First-principles data

[r2SCAN+rVV10] monoclinic LaGaTe₂ (space group P2₁/m): ΔH_f = -1.3 eV/atom
[r2SCAN and r2SCAN+rVV10] orthorhombic Te₂SO₇ (space group Pmn2₁): highest linear electro-optical (Pockels) coefficient = 11.4 pm/V, largest EO figure of merit n³r = 94.9 pm/V, maximum electro-optic figure of merit n³r/ε (ε along the field) = 6.80 pm/V
[r2SCAN+U] triclinic Cr₂WF₈ (space group P1̄): average on-site IFC (Cr) = 191 N/m, average on-site IFC (W) = 586 N/m, average on-site IFC (F) = 130 N/m
[r2SCAN+U] Sr2CoWO6 (space group P-1): pressure derivative of the highest mode frequency = 5.3 cm-1/GPa, mode Grüneisen parameter of the highest-frequency phonon = 0.94, B = 149 GPa